| Formula | Symmetry | Case | Functional | Remark | Result |
|---|---|---|---|---|---|
| NbAl3 (niobium trialuminide) | I4/mmm, #139 | Ru impurity, chemical-potential range limited by precipitation of the pure elements or by vacancies forming spontaneously, without other compounds as competing phases | r2SCAN | this method missed its lab check; this route is in doubt | equilibrium activation energy of diffusion by Al vacancies, from its most stable site (Nb-rich) 2.87 eV; equilibrium activation energy of diffusion by Al vacancies, from its most stable site (Al-rich) 6.08 eV |
| RuAl | Pm-3m | dissolved Rh, rich limits set by the pure elements or spontaneous vacancies, ignoring other compounds | PBEsol on r2SCAN geometries | the same calculation in r2SCAN missed its lab check; this route is in doubt | equilibrium activation energy of diffusion by Al vacancies, from its most stable site (Ru-rich) 7.60 eV; equilibrium activation energy of diffusion by Al vacancies, from its most stable site (Al-rich) 11.36 eV |